Computed values

1. Sc₄SiAsS₂ [#10], P dopant on an As site, sublattice concentration 1/4: HISS density of states within about 0.4 eV of the Fermi energy 0.205 states/eV per atom